crystal & system & method & remark & ¹⁷O NMR quadrupolar coupling parameter C_Q [MHz] & EFG asymmetry parameter η \\
\hline
low-density amorphous InGaZnO4 (5.24 g/cm³) & O atom (bonded to 1 In, 1 Ga and 1 Zn at 1.77 to 2.09 Å), pristine, quenched model 2 & r2SCAN meta-GGA & such values missed their lab check; a learned potential made the glass & 4.40 & 0.68 \\